Calculated properties

Formula & Theory & Remark & Result \\
\hline
Ga on W's site in free-standing monolayer 2H-WSe2 & rev-vdW-DF2 & a lower bound, as the guest's own compounds aren't counted; not checked against measurements & E$_{f}$(q = 0), W-rich, μ_Ga = μ(solid Ga) 3.71 eV; E$_{f}$(q = 0), Se-rich, μ_Ga = μ(solid Ga) 2.23 eV \\
free-standing 2H-MoS$_{2}$ ML with W at one Mo site and an H atom adsorbed beside it & rev-vdW-DF2 & not checked against measurements & formation energy when neutral (from bcc W, H2 gas and bcc Mo) 1.80 eV \\